Calculated properties

crystal  space group  case  functional  result
trigonal W3SnS6Se2  P3m1, no. 156  -  r2SCAN+D3(BJ)-ATM+SOC  density of states within about 0.4 eV of the Fermi energy 0.059 states/eV per atom
monoclinic Ti10CdIn  C2/m, no. 12  uniaxial strain ∥ [100]: -3%  PBEsol  density of states within about 0.4 eV of the Fermi energy 1.338 states/eV per atom; energy relative to the unstrained structure 2.655 meV per atom; uniaxial normal stress (compression negative) -1.427 GPa
monoclinic Hf2ZrS2Te2Se2  C2/m, no. 12  -  rMS-RPBEl  density of states within about 0.4 eV of the Fermi energy 0.167 states/eV per atom
C2GeSi5  Pmm2  -  HSE06  density of states within about 0.4 eV of the Fermi energy 0.027 states/eV per atom; frequency of the highest optical mode at Γ in the computed cell 837.7 1/cm
trigonal W3NbSi2C6  P3m1, no. 156  -  PBEsol  density of states within about 0.4 eV of the Fermi energy 0.467 states/eV per atom; elastic stiffness constant C11 326.0 GPa; elastic stiffness constant C12 139.0 GPa; elastic stiffness constant C13 186.5 GPa; elastic stiffness constant C33 433.4 GPa; elastic stiffness constant C44 -4.33 GPa
monoclinic Ti3Nb2AlRu6  C2/m, no. 12  -  PBEsol  density of states within about 0.4 eV of the Fermi energy 0.469 states/eV per atom; isotropic shear modulus μ (Hill approximation) 116.3 GPa; E_Hill 300.9 GPa; frequency of the highest optical mode at Γ in the computed cell 330.3 1/cm; energy of mixing ΔE_mix (reference states: TiNbRu2 and TiAlRu2, both in space group P4/mmm) -61.86 meV per atom; Poisson's ratio (Voigt–Reuss–Hill average) 0.293
triclinic VNi5  P-1, no. 2  -  MS2  density of states within about 0.4 eV of the Fermi energy 1.086 states/eV per atom
triclinic HfNbSn2S4Se4  P-1, no. 2  -  MS-B86bl  density of states within about 0.4 eV of the Fermi energy 0.245 states/eV per atom
Cd3Al3Sb3SO2  Cm  -  r2SCAN  density of states within about 0.4 eV of the Fermi energy 0.113 states/eV per atom; frequency of the highest optical mode at Γ in the computed cell 680.0 1/cm; energy of mixing ΔE_mix (reference states: CdAlSbS and CdAlSbO, both in space group R3m) 4.278 meV per atom
cubic perovskite SrWO3  -  -  r2SCAN  density of states within about 0.4 eV of the Fermi energy 0.331 states/eV per atom; frequency of the highest optical mode at Γ in the computed cell 722.8 1/cm
cubic Mg4Au4GaSn3  P-43m, no. 215  -  rev-vdW-DF2  density of states within about 0.4 eV of the Fermi energy 0.339 states/eV per atom
rhombohedral Ge2Si3C2  R3m, no. 160  P = 2 GPa  PBEsol  density of states within about 0.4 eV of the Fermi energy 0.181 states/eV per atom